Calculated properties

At the DFT-HSE06 level, the lithium–titanium complex (Li_Al–Ti_Al) in 2H-AlN (charge -2, spin 1/2, about Cs symmetry, nucleus: Al with 4 N at 1.85 to 1.90 Å, 3.21 Å from the atom with the most spin, mean of 2 alike) (remark: the isotropic part lacks core polarization) shows a smallest-magnitude principal component of A(²⁷Al) of 7.74 MHz, an intermediate-magnitude principal component of A(²⁷Al) of 8.56 MHz and a largest-magnitude principal component of A(²⁷Al) of 10.7 MHz. At the DFT-HSE06 level, the lanthanum–lanthanum complex (La_Al–La_Al) in alpha-Al2O3 in R-3c, #167 (charge +1, spin 1/2, about C1 symmetry, nucleus: Al with 6 O at 1.81 to 1.97 Å, 1.97 Å from the atom with the most spin) (remark: the isotropic part lacks core polarization) shows a smallest-magnitude principal component of A(²⁷Al) of -4.73 MHz, an intermediate-magnitude principal component of A(²⁷Al) of -11.3 MHz and a largest-magnitude principal component of A(²⁷Al) of -11.4 MHz.